First-principles data

Q: What does HSE06 hybrid DFT give for PbCd3Se3S (space group Cm) (remark: doubtful: it includes the strain energy of another functional's geometry)?
A: The ΔH_mix relative to PbCd3Se4 (I-42m) and PbCd3S4 (I-42m) is 0.396 meV per atom.